We ran HSE06 on r²SCAN geometries on a Ga atom (bonded to 4 O; 3.90 Å from the defect) at an O vacancy (charge 0; the missing O was bonded to 1 In and 2 Zn; nearest metals Zn at 1.9 Å, In at 1.9 Å, Zn at 2.3 Å, Ga at 2.8 Å and Ga at 3.0 Å) in amorphous InGaZnO4 (remark: such values missed their lab check; a learned potential made the glass) and found that its ⁷¹Ga quadrupolar coupling constant C_Q is 11.8 MHz.